Calculated properties

crystal & system & method & remark & nuclear quadrupole interaction constant C_Q(¹¹⁵In) [MHz] \\
\hline
amorphous InGaZnO$_4$ & In atom (bonded to 5 O; 3.55 Å from the defect) at interstitial H (charge -1; as H on metal; nearest metals Zn at 1.7 Å, In at 1.8 Å, Ga at 2.9 Å, Zn at 3.0 Å and In at 3.2 Å) & LAK on r2SCAN geometries & such values missed their lab check, which had only other elements; a learned potential made the glass; usually not the lowest form at this charge; includes a lasting rearrangement of the glass & 244 \\